First-principles data

Calculations on Cu self-diffusion along the coincidence interface of Cu(111) with W(110) (matched at 10:8 surface cells, rotated by 5.3°, W strained by -0.3% and -2.3%) with RPBE (remark: the same calculation in r2SCAN missed its lab check; an idealized interface) yield a Cu vacancy migration energy along [-101] of 0.73 eV, a Cu vacancy migration energy along [1-21] of 0.61 eV, a Cu self-interstitial Em ∥ [-101] of 0.43 eV and a Cu self-interstitial Em ∥ [1-21] of 0.49 eV. Calculations on Cu self-diffusion along the Σ3 (111)[1-10] symmetric tilt grain boundary in fcc Cu with PBEsol (remark: the same calculation in r2SCAN missed its lab check) yield a Cu vacancy migration energy along [1-10] of 0.78 eV, a Cu vacancy migration energy along [11-2] of 0.78 eV, a Cu self-interstitial Em ∥ [1-10] of 0.12 eV and a Cu self-interstitial Em ∥ [11-2] of 0.12 eV. With RPBE, we obtain for Cu self-diffusion along the coincidence interface of Cu(111) with Al-terminated wurtzite AlN(0001) (13:9 coincidence cell, rotation angle 13.9°, AlN strained by -2.2% and -2.2%) (remark: the same calculation in r2SCAN missed its lab check; an idealized interface) a Cu vacancy migration energy along [-101] of 0.66 eV, a Cu vacancy migration energy along [1-21] of 0.66 eV, a Cu self-interstitial Em ∥ [-101] of 0.39 eV and a Cu self-interstitial Em ∥ [1-21] of 0.39 eV. With r²SCAN, we obtain for Cu self-diffusion along the coincidence interface of Cu(111) with Si-terminated 3C-SiC(111) (13:9 coincidence cell, rotation angle 13.9°, SiC strained by -1.4% and -1.4%) (remark: this method missed its lab check; an idealized interface) a Cu vacancy migration energy along [-101] of 0.63 eV, a Cu vacancy migration energy along [1-21] of 0.63 eV, a Cu self-interstitial Em ∥ [-101] of 0.62 eV and a Cu self-interstitial Em ∥ [1-21] of 0.62 eV. With r²SCAN+rVV10, we obtain for Cu self-diffusion along the coincidence interface of Cu(111) with two sheets of 2H-MoS2 (19:12 coincidence cell, rotation angle 6.6°, MoS2 strained by -0.2% and -0.2%) (remark: the same calculation in r2SCAN missed its lab check; an idealized interface) a Cu vacancy migration energy along [-101] of 0.81 eV, a Cu vacancy migration energy along [1-21] of 0.81 eV, a Cu self-interstitial Em ∥ [-101] of 0.99 eV and a Cu self-interstitial Em ∥ [1-21] of 0.99 eV.